DFT results

| Crystal | Symmetry | Method | Real part ε_1 of the complex permittivity for 633 nm light | Imaginary part of the dielectric constant at a wavelength of 633 nm |
|---|---|---|---|---|
| Sr2MgPt7P3 | I-4m2 | DFT-r2SCAN | -3.9 | 17 |
| Sc3ZnN | Imma | DFT-r2SCAN | 7.3 | 15 |
| Hf4NiAuP2 | Pm | DFT-r2SCAN | 4.9 | 14 |
| Ba2Sr4As3F2 | I4/mmm | r²SCAN+rVV10 | 8.2 | 2.0 |
| Ba2LaRhO6 | Fm-3m | DFT-r2SCAN | 3.9 | 7.4 |
| CaRuB4 | Pbam | DFT-r2SCAN | 6.4 | 15 |
| LiPtBe4 | F-43m | DFT-r2SCAN | 1.4 | 7.5 |
| Ba2ZnSn3 | Pmm2 | DFT-r2SCAN | 5.2 | 19 |